First-principles data

formula & symmetry & theory & volume [Å³/atom] \\
\hline
Tc2Ir7C & P3m1 & DFT (r2SCAN) & 13 \\
LuCl3 & C2/m & rev-vdW-DF2 & 29 \\